Compound; Symmetry; Method; Magnetic moment [μB per atom]
Co2Al3; R-3m; LAK; 0.5